bare Cu2O(111), surface Cu atom (bonded to O, and to Cl of the adsorbate; 0.7 Å below the adsorbate-free surface's top heavy atom; Cu-O 1.88 Å, Cu-adsorbate Cl 2.23 Å) beside reacted Si(nPr)Cl3 (split into C3H7Cl2Si (on Cu and O) and Cl (on Cu)), coverage 0.81 per nm²; PBEsol ΔSCF on r2SCAN+rVV10 geometries (remark: its lab check passed, but had no case like this; another termination may be more stable; the surface is metastable, as it has a lower form; includes a rearrangement of the slab; other products may be lower; less sure for a transition metal in a compound); Cu 2p3/2 CLS relative to the substrate component 0.39 eV